First-principles data

Co [Fm-3m] by DFT-LDA => net magnetic moment 1.59 μB/atom; vs experiment: saturation moment per atom 1.7 μB (fcc, bulk phase value)
VOF [Pmmn], sheet, 2 layers by PBE+D3(BJ) => net magnetic moment 0.67 μB/atom
FeCoB [#69] by DFT (PBEsol) => net magnetic moment 0.91 μB/atom
LiCrF4 [#10] by HSEsol => net magnetic moment 0.50 μB/atom
D03 Fe3Ga [#225], (110) surface, 4.0 Å film by DFT (PBEsol) => net magnetic moment 1.84 μB/atom
ilmenite-type NiTiO3, (0001) surface, 4.6 Å film by PBEsol+U => net magnetic moment 0.40 μB/atom
CoAl, slab cut parallel to the (110) plane, about 10 Å thick, with Ga for the outermost Al by DFT (PBEsol) => net magnetic moment 0.00 μB/atom
NiFe [#166], (10-11) surface, 6.4 Å film by DFT (PBEsol) => net magnetic moment 1.69 μB/atom